Calculations on the gas-phase dissociative ionization e⁻ + GaH2(NMe2) → GaH(NMe2) + H⁺ + 2 e⁻ with r²SCAN-D4//ωB97X-D3(BJ) (remark: not checked against measurements) yield a thermochemical threshold Eth(0 K) of 16.97 eV.
With r²SCAN+rVV10, we obtain for the reaction O-SiMe2(NMe2)* + H2O2 → O-SiMe(NMe2)(OMe)* + H2O (oxidant's insertion; following O-H* + SiMe2(NMe2)2 → O-SiMe2(NMe2)* + HNMe2; the grafted Si is bonded to one O of the surface) on α-cristobalite SiO2(101) with 4.9 Q3 silanols (single Si-OH) per nm² (1.63 nm² supercell) (remark: a structure isn't fully relaxed) a change in activation energy on including ZPE, with the adsorbed state as the initial state of -0.09 eV and a change in the transition-state energy on including ZPE, versus separated reactants of -0.01 eV.
Calculations on gas-phase ZrClBr3 fragmenting into ZrClBr2 and atomic bromine with CCSD(T)//ωB97X-D3(BJ) (remark: not checked against measurements) yield a bond dissociation energy D_0 of 4.19 eV.
Calculations on one impact of a neutral 25 eV He atom on clean W(100) (incident at 90° to the surface plane, undeflected path 1.65 Å from one W and 1.80 Å from a second, both in the topmost layer, target temperature 0 K, depth increasing inward from the highest host atom) with r²SCAN molecular dynamics (remark: one trajectory, not a mean) yield a depth coordinate of the projectile at time 0.4 fs of -3.07 angstrom, a depth coordinate of the projectile at time 2.3 fs of -2.42 angstrom, a depth coordinate of the projectile at time 4.1 fs of -1.77 angstrom, a depth coordinate of the projectile at time 6.1 fs of -1.12 angstrom, a depth coordinate of the projectile at time 8 fs of -0.48 angstrom and a depth coordinate of the projectile at time 10.1 fs of 0.17 angstrom.
With optB88-vdW//rev-vdW-DF2, we obtain for the reaction CH3NC(CH3)NCH* + O* → CH3NC(CH3)NC* + OH* on Ir(111) (remark: not checked against measurements) a surface reaction energy ΔE, each adsorbate in its own cell of 0.14 eV.
With optB88-vdW//rev-vdW-DF2, we obtain for the reaction NbI5* + SiH3* → NbI4* + SiH3I* on Si-terminated NbSi2(10-12) (remark: this method puts whole depositions too far uphill; the surface itself rearranges) a surface reaction energy ΔE, each adsorbate in its own cell of -0.02 eV.
With ωB97M-V/SMD//B3LYP-D4, we obtain for the intermediate (IM) on the aqueous-phase pathway for Ta–O bond breaking by HBr in the TaO(OH)2-OTaO(OH)2 cluster model of Ta2O5 (3 further explicit waters, etchant at 1 mol/L, its parts already together, a path on which the metal first binds the new group; at this point: with the bond whole and a new group other than water on the metal) a Wiberg index of the scissile Ta–O bond to the leaving group of 0.47, a partial charge on the central Ta from IAO population analysis of 1.81 e, a charge of the departing O atom in the intrinsic atomic orbital basis of -0.81 e and a WBI of the newly formed Ta–Br bond of 0.57.
Calculations on a pair of neutral B and Pt atoms in vacuum (lowest electronic state found, classical scattering, repulsive part of the potential, vs. center-of-mass energy) with scalar-relativistic CCSD(T) (remark: not checked against measurements) yield a transport cross-section σtr at E = 100 eV of 2.52 Å², a transport cross-section σtr at E = 300 eV of 1.53 Å², a transport cross-section σtr at E = 1000 eV of 0.742 Å² and a transport cross-section σtr at E = 3000 eV of 0.339 Å².
Calculations on thermal ALD of PtSi on Si-terminated PtSi(011) (axes b < a < c) from Pt(CH3)2(cod), then SiH2Cl2 (doses: 10 Pa for 2 s then 100 Pa for 10 s, with 5 s purges, cod: 1,5-cyclooctadiene) with a mean-field microkinetic model on r²SCAN+rVV10//rev-vdW-DF2 (worse than guessing on published processes) (remark: this model missed its lab check; growth from the precursor alone may be false; the model has no sink for the precursor's carbon, so any that stays limits growth; some by-products' volatility is assumed; saturation is unsure, as dense layers rebuild the surface; no growth of PtSi, with solid C favoured; that may be false, as this functional puts deposition too far uphill; not yet steady) yield a net Pt atom uptake per ALD cycle at 200 °C of 0.0082 atoms/nm² and a net Si atom uptake per ALD cycle at 200 °C of 0.00 atoms/nm².
With DFT (r2SCAN), we obtain for a defect pair of carbon substituting for silicon and carbon substituting for nitrogen in beta-silicon nitride (charge +1, C1 symmetry, atom: the defect's C nearest to C, with 1 C, 1 N and 2 Si as neighbours) (remark: the structure may be metastable in r2SCAN) an on-site IFC along the stiffest principal axis (rest of the lattice fixed) of 29.7 eV/Å², an intermediate principal value of the onsite force-constant tensor Φii (all other atoms clamped) of 25.7 eV/Å² and an on-site force constant along the softest direction (all other atoms fixed) of 8.89 eV/Å².
Calculations on the gas-phase ion-pair formation e⁻ + SiMe2(OH) → SiMe(OH)⁺ + CH3⁻ + e⁻ with B2GP-PLYP-D3(BJ)//ωB97X-D3(BJ) (remark: not checked against measurements) yield a thermochemical threshold Eth(0 K) of 10.33 eV.
Calculations on In:Hf0.5Zr0.5O2 in the antipolar Pbca phase, 12.5 cation% In, with compensating V_O on 3.12% of O sites (stress-free, Hf14Zr14In4O62 SQS supercell, one configuration) with HSE06 on r²SCAN+rVV10 geometries (remark: not checked against measurements) yield a total energy relative to the ferroelectric orthorhombic phase (Pca21) of -5.7 meV per formula unit.
Calculations on the etch step *TaCl4 + *Cl → TaCl5(g) (the Ta is an adatom, and takes Cl from the terrace) on Cl-covered Ta(110) (4.9 Cl atoms per nm² on the terrace) (1.23 nm² supercell) with r²SCAN+rVV10 (remark: not checked against measurements) yield an E_rxn to the isolated products of 5.33 eV.
With DFT (r2SCAN), we obtain for Mn substituting for Si at the coincidence interface of C54 TiSi2(001) with Si-terminated 3C-SiC(111) (one solute atom per 0.59 nm², matched at 3:7 surface cells, rotated by 10.7°, SiC strained by 1.6% and 1%, with a the shortest axis and c the longest) (remark: not checked against measurements; an idealized interface, with no sites tried inside the SiC) a minimum segregation energy over all sites, relative to a substitutional site in bulk TiSi2 (negative if bound) of -2.18 eV.
With DFT-PBEsol, we obtain for Lu-doped rocksalt Al0.67Sc0.33N with 16.7% of the cation sites substituted (stress-free, Al24Sc16Lu8N48 SQS supercell, one configuration) (remark: not checked against measurements) a unit-cell edge length a of 4.337 angstrom.
Calculations on an O vacancy near the monoclinic-HfO2(001)/amorphous-SiO2 interface (0.7 Å into the monoclinic HfO2 from interface 1, total charge +1, reaction: H in the O vacancy → the vacancy + H on a nearby anion) with hybrid DFT (HSE06) (remark: one path at one site in one model; not checked against measurements) yield a barrier for the forward reaction of 3.47 eV.
Calculations on the reaction Si(OH)2(g) → Si(OH)(g) + OH(g) with r²SCAN-D4//ωB97X-D3(BJ) (remark: not checked against measurements) yield a bond dissociation energy D_0 of 5.21 eV.
Calculations on the reaction O-H* + O-MoF5* → (O)2MoF4* + HF (later ligand exchange; following O-H* + MoF6 → O-MoF5* + HF; the grafted Mo is bonded to one O of the surface) on α-Al2O3(0001), hydroxylated, 15.3 bridging OH groups/nm² (1.37 nm² supercell) with transition-state theory on ωB97M-V//r²SCAN+rVV10 (remark: r2SCAN+rVV10 missed its lab check on barriers; a higher saddle may lie on the way; a lower path may exist) yield a log10[k(100 °C)/s⁻¹] of -8.3, a log10[k(200 °C)/s⁻¹] of -4.1, a log10[k(300 °C)/s⁻¹] of -1.4 and a log10[k(400 °C)/s⁻¹] of 0.6.
Calculations on an O atom (bonded to 2 In and 1 Ga at 1.82 to 2.29 Å) in low-density non-crystalline InGaZnO4 (mass density 5.24 g/cm³) (quenched, defect-free, sample ID 3) with DFT (r2SCAN) (remark: such values missed their lab check; a learned potential made the glass) yield a ¹⁷O C_Q of 4.33 MHz and an electric-field-gradient (EFG) asymmetry η of 0.89.
Calculations on the gas-phase reaction Sc(Me-amd)Cp2 → ScCp2 + Me-amd (Me-amd: N,N'-dimethylacetamidinate) with rev-vdW-DF2//PBE0-D3(BJ) (remark: not checked against measurements) yield a molar reaction enthalpy at 298 K of 424.3 kJ/mol.
Calculations on the gas-phase reaction Sn(iPr-amd)2 + H2O → Sn(OH)(iPr-amd) + HiPr-amd (iPr-amd: N,N'-diisopropylacetamidinato) with transition-state theory on r²SCAN-D4//ωB97M-V (remark: not checked against measurements; the saddle lies below the separated products; the reactants first form a complex; the barrier from the reactants' complex may be much higher) yield a log10 of the pseudo-first-order rate constant in s⁻¹ at 100 Pa of co-reactant and 200 °C of 3.3, a log10 of the pseudo-first-order rate constant in s⁻¹ at 100 Pa of co-reactant and 300 °C of 3.0 and a log10 of the pseudo-first-order rate constant in s⁻¹ at 100 Pa of co-reactant and 400 °C of 2.9.
With r²SCAN-D4//ωB97X-D3(BJ), we obtain for dissociative ionization of gaseous Ni(C2H4)(CO)2 by electron impact to give Ni(C2H4)(CO) + CO⁺ + 2 e⁻ (remark: not checked against measurements) a thermochemical threshold Eth(0 K) of 15.76 eV.
With DFT (r2SCAN), we obtain for solute Al at the Σ9 (111)/(-1-15) asymmetric grain boundary ([1-10] tilt axis) in fcc copper (on a Cu site at a distance of 1.0 Å from the grain boundary plane, 1 solute atom per 1.00 nm² of boundary) (remark: this method missed its lab check) an E_seg vs. substitutional solute in bulk Cu (E_seg < 0: segregation favored) of -0.11 eV.
With HSE06 on r²SCAN geometries, we obtain for an O atom (bonded to 3 In and 1 Ga at 2.11 to 2.26 Å) in amorphous In-Ga-Zn oxide (In:Ga:Zn = 3:1:2) (defect-free, quenched sample 2) (remark: such values missed their lab check; a learned potential made the glass; the sign means little, as η is near 1) a ¹⁷O C_Q of -2.65 MHz.